DFT results

## RbICl (P-1), Ca<sub>Rb</sub> defect, 1 in 10
DFT-r2SCAN results
M<sub>tot</sub> per cell: 1 μB
maximum site-projected spin moment: 0.333 μB

## FeNiZn<sub>2</sub> (P4mm), Fe<sub>Zn</sub><sup>×</sup> defect (next to 4 Ni and 8 Zn), 32-atom cell
DFT-r2SCAN results
remark: doubtful
M<sub>tot</sub> per cell: 29.51 μB

## GeNO<sub>2</sub> (Pm), P<sub>Ge</sub> defect (site 2 of 2), 1 in 8
rVV10 results
remark: doubtful: the moment doesn't fit the electron count, so bands are partly filled on this k-mesh
M<sub>tot</sub> per cell: 0.555 μB
maximum site-projected spin moment: 0.027 μB

## In<sub>2</sub>GaAl<sub>3</sub>Sb<sub>6</sub> (P3m1), V<sub>In</sub><sup>×</sup> defect (site 2 of 2), 36-atom cell
WC results
remark: doubtful: the moment doesn't fit the electron count, so bands are partly filled on this k-mesh
M<sub>tot</sub> per cell: 0.610 μB
maximum site-projected spin moment: 0.194 μB

## Mg<sub>2</sub>Co<sub>3</sub>CuO<sub>8</sub> (R3m), Rh<sub>Co</sub> defect, 1 in 6
DFT-r2SCAN results
M<sub>tot</sub> per cell: 4 μB
maximum site-projected spin moment: 0.567 μB

## Al<sub>7</sub>P<sub>2</sub>AsSb<sub>4</sub> (R3m), Sn<sub>Sb</sub> defect (site 1 of 4), 1 in 16
N12 results
remark: doubtful: the moment doesn't fit the electron count, so bands are partly filled on this k-mesh
M<sub>tot</sub> per cell: 0.556 μB
maximum site-projected spin moment: 0.098 μB

## Ti<sub>8</sub>Co<sub>3</sub>Ag (P4/mmm), Cu<sub>Ag</sub> defect, 1 in 4
DFT-r2SCAN results
remark: doubtful
M<sub>tot</sub> per cell: 6.52 μB

## NbCo<sub>2</sub> (Fd-3m), In<sub>Nb</sub> defect, 1 in 8
DFT-PBEsol results
remark: doubtful
M<sub>tot</sub> per cell: 3.368 μB

## WFePd<sub>6</sub> (P4/mmm), Mn<sub>Fe</sub> defect, 1 in 4
DFT-HSE06 results
M<sub>tot</sub> per cell: 18.14 μB
maximum site-projected spin moment: 4.534 μB

## IrAsTe (Pmn2<sub>1</sub>), V<sub>As</sub><sup>×</sup> defect, 24-atom cell
DFT-PBEsol results
remark: doubtful
M<sub>tot</sub> per cell: 0.130 μB
maximum site-projected spin moment: 0.024 μB

## perovskite KVF3 (Pm-3m), neutral F vacancy, 40-atom cell
TM results
remark: not the ground state; doubtful: the moment doesn't fit the electron count, so bands are partly filled on this k-mesh
M<sub>tot</sub> per cell: 24.87 μB
maximum site-projected spin moment: 2.751 μB

## BaHfN<sub>2</sub> (P4/nmm), Si<sub>N</sub> defect (6-fold site), 1 in 16
DFT-PBEsol results
remark: doubtful: the moment doesn't fit the electron count, so bands are partly filled on this k-mesh
M<sub>tot</sub> per cell: 0.556 μB
maximum site-projected spin moment: 0.167 μB

## Na<sub>2</sub>TiTeO<sub>6</sub> (R3), F<sub>O</sub> defect (site 2 of 2), 1 in 18
r2SCAN+D3(BJ) results
M<sub>tot</sub> per cell: 1 μB
maximum site-projected spin moment: 0.160 μB

## Hf2PtS5Se (P3m1), As substituting for Se, 1 in 4
RS-DDH results
remark: doubtful
M<sub>tot</sub> per cell: 0.000 μB
maximum site-projected spin moment: 0.000 μB

## La6UO12 (R-3), neutral La vacancy, 38-atom cell
DFT-PBEsol results
M<sub>tot</sub> per cell: 3 μB
maximum site-projected spin moment: 0.456 μB

## KHBr2 (P63/mmc), neutral H vacancy, 32-atom cell
N12 results
M<sub>tot</sub> per cell: 1 μB
maximum site-projected spin moment: 0.379 μB

## NaAcFeH<sub>6</sub> (P3m1), H<sub>i</sub><sup>×</sup> defect, 27-atom cell
rSCAN results
M<sub>tot</sub> per cell: 1 μB
maximum site-projected spin moment: 0.428 μB

## Ruddlesden-Popper distrontium titanate (I4/mmm), Ta<sub>Ti</sub> defect, 1 in 9
DFT-HSE06 results
remark: doubtful
M<sub>tot</sub> per cell: 0.500 μB
maximum site-projected spin moment: 0.074 μB

## ilmenite-type calcium tin oxide, Ga<sub>Sn</sub> defect, 1 in 8
LAK results
M<sub>tot</sub> per cell: 1 μB
maximum site-projected spin moment: 0.111 μB

## CoGeO3 (C2/c), neutral O vacancy (site 2 of 3), 40-atom cell
DFT-PBEsol results
M<sub>tot</sub> per cell: 24 μB
maximum site-projected spin moment: 2.575 μB

## Cu<sub>2</sub>ZnO<sub>4</sub> (C2/c), Cu<sub>Zn</sub><sup>×</sup> defect, 28-atom cell
DFT-PBEsol results
remark: doubtful: it relaxed to a cell whose proportions differ from the given one's by over 8%
M<sub>tot</sub> per cell: 0.999 μB
maximum site-projected spin moment: 0.469 μB

## 2H-tin(IV) sulfide (P-3m1), Li<sub>Sn</sub> defect, 1 in 9
BEEF-vdW results
M<sub>tot</sub> per cell: 0.923 μB
maximum site-projected spin moment: 0.071 μB

## MnHfF<sub>6</sub> (Fm-3m), Nb<sub>Hf</sub> defect, 1 in 4
DFT (LDA) results
remark: doubtful
M<sub>tot</sub> per cell: 19 μB
maximum site-projected spin moment: 4.449 μB

## brownmillerite C2A, Re<sub>Al</sub> defect (4-fold site), 1 in 8
DFT-PBEsol results
M<sub>tot</sub> per cell: 2 μB

## CeIrAlH<sub>2</sub> (P6<sub>3</sub>/mmc), Ce<sub>Al</sub><sup>×</sup> defect, 30-atom cell
DFT-HSE06 results
remark: doubtful
M<sub>tot</sub> per cell: 7.86 μB

## orthorhombic copper zinc silicon selenide, Fe<sub>Cu</sub> defect, 1 in 8
N12 results
M<sub>tot</sub> per cell: 3.067 μB
maximum site-projected spin moment: 2.594 μB

## La2Te3MoO12 (Pnma), Sb substituting for Te (6-fold site), 1 in 12
DFT-PBEsol results
M<sub>tot</sub> per cell: 1 μB

## LaCu2BiO2Se2 (P4mm), Sb substituting for Se (site 2 of 2), 1 in 8
PBEsol+U results
remark: doubtful
M<sub>tot</sub> per cell: 0.254 μB
maximum site-projected spin moment: 0.034 μB

## NbCl<sub>2</sub>BrI (Immm), S<sub>Cl</sub> defect, 1 in 12
DFT (LDA) results
M<sub>tot</sub> per cell: 1 μB
maximum site-projected spin moment: 0.479 μB

## chalcopyrite-type zinc tin antimonide, Ta<sub>Zn</sub> defect, 1 in 8
DFT-PBEsol results
remark: doubtful: the moment doesn't fit the electron count, so bands are partly filled on this k-mesh
M<sub>tot</sub> per cell: 1.626 μB
maximum site-projected spin moment: 0.705 μB

## D019 trinickel aluminide, Al<sub>Ni</sub><sup>×</sup> defect, 24-atom cell
DFT-HSE06 results
remark: doubtful
M<sub>tot</sub> per cell: 6.867 μB

## In<sub>2</sub>Ge<sub>2</sub>O<sub>7</sub> (indium digermanate) (Fd-3m), Li<sub>Ge</sub> defect, 1 in 8
DFT-r2SCAN results
M<sub>tot</sub> per cell: 3 μB
maximum site-projected spin moment: 0.320 μB